DFT results

MACE-MPA-0 (machine-learned potential) predicts that aluminum arsenate in I4̄ has a B0 of 22 GPa. Experiment gives AlAsO4 (trigonal, P3121) a bulk modulus of 36 GPa.
PBEsol gives Li2 Nb1 O6 Ta1 in R3̄ (+2.4% equibiaxial strain in (0001)) a cell volume per atom of 10.9 Å³ per atom.